First-principles data

When 3R-copper indium oxide ((11-20) plane strained biaxially by -1.6%) is calculated with PBEsol, the lowest Γ-point phonon frequency excluding acoustic modes (imaginary reported as negative) is 121.5 cm⁻¹.
We ran MACE-MPA-0 (machine-learned potential) on NbTeF2 (P4/mmm) ((001) plane strained biaxially by +1.2%) and found that its lowest Γ-point phonon frequency excluding acoustic modes (imaginary reported as negative) is -145.7 cm⁻¹.
When PtK2C2 (P-3m1) ((11-20) plane strained biaxially by +4.5%) is calculated with optB88-vdW, the lowest Γ-point phonon frequency excluding acoustic modes (imaginary reported as negative) is 56.98 cm⁻¹.
We ran CHGNet 0.3.0+D3(BJ) (machine-learned potential) on GaInP2 (P3m1) and found that its lowest Γ-point phonon frequency excluding acoustic modes (imaginary reported as negative) is 26.48 cm⁻¹.
When NiPtIr2Ge4 (Pm) is calculated with PET-OMat-S (machine-learned potential), the lowest Γ-point phonon frequency excluding acoustic modes (imaginary reported as negative) is 71.30 cm⁻¹.
When Mg3SSeTe (Imm2) is calculated with PBEsol, the lowest Γ-point phonon frequency excluding acoustic modes (imaginary reported as negative) is 54.20 cm⁻¹, the direction-averaged optical dielectric constant is 4.940 and the long-wavelength index of refraction (isotropic average) is 2.223.
When PbCdPt3Ca3 (R-3m) is calculated with PBE, the lowest Γ-point phonon frequency excluding acoustic modes (imaginary reported as negative) is -86.92 cm⁻¹.
When Ag4InGe (P-6m2) is calculated with PET-MAD-S 1.6 (machine-learned potential), the lowest Γ-point phonon frequency excluding acoustic modes (imaginary reported as negative) is -42.05 cm⁻¹.